First-principles data

Crystal & Space group & System & Functional & Minimum B-C bond distance at the defect site [Å] & avg. B–C separation (3 C neighbours, B of the defect more distant from its closest C) [Å] \\
\hline
3C-SiC & F-43m & B on Si's site next to B on Si's site, 3C polytype, charge 0, Cs symmetry & HSE06 at r2SCAN's lattice & 1.591 & 1.636 \\